HSE06 predicts that Mg(Hf)–Vac(O) in o-HfO2 in No. 29 (charge -1, spin 1/2, on the O site with 3 Hf at a mean 2.10 Å, about C1 symmetry, nucleus: Mg with 6 O at 2.10 to 2.47 Å, part of the defect, 3.95 Å from the atom with the most spin) (remark: the electron may be partly the host's own) has a ²⁵Mg quadrupolar coupling constant CQ of -7.52 MHz, an asymmetry parameter of the electric-field-gradient (EFG) tensor of 0.64, a spin density integrated over the atom's Voronoi cell of 0.128 electrons, a s-projected spin magnetization within the atom's PAW sphere of 0.005 electrons, a PAW-sphere p spin population of the atom of 0.005 electrons and a Nd↑ − Nd↓ in the atom's PAW sphere of 0.002 electrons.
r²SCAN ΔSCF on r²SCAN+rVV10 geometries gives a surface Ta atom (bonded to 3 N, and to O of the adsorbate; level with the adsorbate-free surface's top heavy atom; one of 2 alike) beside reacted HCOOH (split into CH2O (on Ta) and O (on Ta)) on bare θ-TaN(0001), ending in Ta (coverage 1.12 per nm²) (remark: its lab check passed, but had no case like this; the surface is metastable, as it has a lower form; other products may be lower) a XPS chemical shift of Ta 4f7/2 from the substrate component of -0.54 eV, an initial-state contribution to the substrate-referenced tantalum 4f7/2 binding-energy shift of -0.14 eV and a Ta 4f7/2 XPS shift due to final-state effects, measured from the substrate's own peak of -0.40 eV.
r²SCAN predicts that W(Hf)–H(i) in ordered Hf0.5Zr0.5O2 in No. 7 (spin magnetic moments of 1 and 0 μB in charge states -2 and -3, respectively, metastable in charge state -3) (remark: such barriers missed their lab check, and real ones can be far lower) has a height of the crossing point above the initial-state minimum in the configuration coordinate diagram, electron capture at q = -2 of 0.15 eV and a Marcus barrier height for electron trapping at the defect with charge -2 of 0.15 eV.
PBEsol ΔSCF on r²SCAN+rVV10 geometries gives an O atom (in C6H18N3O3Zr; bonded to O and C; accepting an H bond from O) of the adsorbed product of the step O-Zr(NMe2)3* + O3 → O-Zr(NMe2)2(NMeCH2-OOOH)* (earlier: Zr(NMe2)4 binds at O-H and loses NMe2 as HNMe2) on α-cristobalite SiO2(101) with 4.9 single silanols per nm² (coverage 0.61 per nm²) (remark: its lab check passed, but had no case like this; the product may have lower forms; less sure, as electrons probably drifted into a level that the hole pulls down) an O 1s core-level binding energy (CLBE, from the surface's pre-adsorption vacuum level, aligned to one measured peak) of 538.89 eV and a XPS chemical shift of O 1s from the substrate component of 0.95 eV.
r²SCAN+rVV10//rev-vdW-DF2 predicts that the reaction Ir(CH2CHCH2)(CO)3* → Ir(CH2CHCH2)(CO)2* + CO* on Ir(111) precovered with 7.4 O per nm² (1.61 nm² cell) (remark: the same calculation in rev-vdW-DF2 missed its lab check on clean surfaces' barriers; the clean surface's value is doubtful) has a ΔEa,app (covered − clean), with gas-phase reference states of 1.33 eV.
r²SCAN ΔSCF on r²SCAN+rVV10 geometries gives a Cl atom (bonded to Al of the surface; accepting an H bond from O) of reacted HCl (split into Cl (on Al) and H (on O)) on hydroxylated α-Al2O3(1-102) substrate with 4.1 × 10¹⁴ terminal and 4.1 × 10¹⁴ bridging OH groups per cm² (adsorption density 0.82 nm⁻²) (remark: not checked against measurements; other products may be lower) a Cl 2p3/2 core-level shift (CLS) from the line of Cl bound to H in gas-phase HCl of -3.93 eV, a Cl 2p3/2 binding-energy shift excluding final-state relaxation, relative to Cl bound to H in gaseous HCl of -1.83 eV and a final-state effect on the Cl 2p3/2 core-electron binding energy shift from Cl bonded to H in gaseous HCl of -2.10 eV.
r²SCAN gives aluminum interstitial migration in O4SiZr in No. 141 (path: the lowest for long-range travel along one line, charge +3) (remark: not checked against measurements) an energy barrier to migration with the cell volume changed hydrostatically by -1.5% of 0.544 eV, an energy barrier to migration with the cell volume changed hydrostatically by +1.5% of 0.433 eV, a migration energy at -2% biaxial strain in the (001) plane of 0.657 eV, a migration energy at +2% biaxial strain in the (001) plane of 0.339 eV, an activation energy for migration in the most favorable orientation, uniaxially stressed along [100] to -1% strain of 0.587 eV and an activation energy for migration in the most favorable orientation, uniaxially stressed along [100] to +1% strain of 0.513 eV.
rev-vdW-DF2 predicts that B(ads) on the (Al,Rh)-terminated (110) face of RhAl (1.3 B atoms per nm², energetically preferred site) has a height of B relative to the top atomic plane of the clean surface of 1.14 Å, a shortest B–Rh distance of 1.93 Å and a QTAIM charge of B of 0.04 e.
r²SCAN+rVV10 on rescaled PBEsol geometries gives Co (30-31) in No. 194 (unreconstructed stepped surface, (10-10) terraces with closely spaced top two planes, edge termination second lowest in PBEsol energy, with 6-fold coordinated Co as its least coordinated atom) (remark: not checked against measurements) a surface energy per unit area of 2.98 J/m2. In the lab, Co (Fm-3m) shows a mean surface energy of 2.282 J/m² (high temperature, near melting point).
r²SCAN-D4//ωB97X-D3(BJ) predicts that the ligand-exchange pathway from ReF6 + Al(CH3)2Cl to ReClF5 + Al(CH3)2F in the gas phase (remark: not checked against measurements; strong spin-orbit coupling is left out) has a molar reaction enthalpy ΔrH at T = 298 K of -15.4 kJ/mol.
HSE06-D3(BJ)//r²SCAN+rVV10 predicts that the etch step CH2F2(g) → CH2F (on 1 S) + F (on 1 Zn) (CH2F2 breaking its C-F bond) on clean zb ZnS(110) slab (1.22 nm² supercell) (remark: not checked against measurements) has an activation barrier relative to the adsorbed state of 1.50 eV, a TS energy relative to separated reactants of 1.15 eV, a backward reaction barrier of 1.01 eV and an overall barrier height, max(Ej − Ei) for state j after state i of 1.50 eV.
r²SCAN predicts that the bound P–vacancy pair, with the vacancy on the N site, in NTa2 in No. 162 (most favorable of the nonequivalent N sites, P in 6-fold Ta coordination, counting the cost of creating the vacancy, chemical potentials of P from gaseous P2 and of N from its elemental phase) (remark: not checked against measurements) has a solution energy without ZPE correction of 2.35 eV and a dissolution energy including zero-point vibrational energy of 2.41 eV.